DFT-r2SCAN predicts that Na3Np2NbN6 (P-1, #2) has an electron effective mass m* of 8.90 mₑ.

r2SCAN+U predicts that SrCoO3 (strontium cobaltite) (C2/c, #15) has an electron effective mass m* of 17.00 mₑ.

DFT-r2SCAN gives TlTaTeO6 (P312, #149) an electron effective mass m* of 0.68 mₑ.

r2SCAN+U gives CaFeP2O7 (P-1, #2) an electron effective mass m* of 17.00 mₑ.

r2SCAN+rVV10 gives KLu5Se8 (C2/m) an electron effective mass m* of 0.49 mₑ.

r2SCAN+rVV10 gives Er2GeCl2 (P-3m1, #164) an electron effective mass m* of 0.29 mₑ.

r2SCAN+rVV10 predicts that BaSrPI (R3m, #160) has an electron effective mass m* of 0.47 mₑ.

DFT-r2SCAN gives Li8NpS6 (R-3, #148) an electron effective mass m* of 5.40 mₑ.

r2SCAN+rVV10 predicts that BaHfSeS2 (P4/mmm) has an electron effective mass m* of 0.26 mₑ.

DFT-r2SCAN gives RbHB2P2O9 (P2_1/c, #14) an electron effective mass m* of 0.56 mₑ.

DFT-r2SCAN gives BaCu2Se2 (Fddd) an electron effective mass m* of 0.20 mₑ.

DFT-r2SCAN gives CsBe2InF8 (C2/m, #12) an electron effective mass m* of 0.94 mₑ.

DFT-r2SCAN gives K2LiIrH6 (P-3m1, #164) an electron effective mass m* of 0.85 mₑ.

r2SCAN+rVV10 predicts that Cs2CdBr4 (dicesium cadmium tetrabromide) (Pnma, #62) has an electron effective mass m* of 0.44 mₑ.

r2SCAN+rVV10 gives TlBeGaCl4 (P2_1/m, #11) an electron effective mass m* of 0.62 mₑ.

DFT-r2SCAN predicts that BaNiSc2S4 (Cmcm, #63) has an electron effective mass m* of 1.10 mₑ.

DFT-r2SCAN gives Zn(BH4)2 (I4122) an electron effective mass m* of 0.65 mₑ.

r2SCAN+rVV10 gives Cs2TlInBr6 (Fm-3m, #225) an electron effective mass m* of 0.31 mₑ.

DFT-r2SCAN predicts that BaAl4O7 (Pmn2_1, #31) has an electron effective mass m* of 0.42 mₑ.

r2SCAN+rVV10 predicts that C4H4O4Br2 (C2/c) has an electron effective mass m* of 3.20 mₑ.

r2SCAN+U gives Ba2Fe2O5 (P4/mmm) an electron effective mass m* of 0.80 mₑ.

r2SCAN+rVV10 gives KVBrCl6 (C2, #5) an electron effective mass m* of 17.00 mₑ.

DFT-r2SCAN predicts that Al2GeS4 (C2/m, #12) has an electron effective mass m* of 0.25 mₑ.

DFT-r2SCAN predicts that KPuMo2O8 (P-3m1, #164) has an electron effective mass m* of 5.90 mₑ.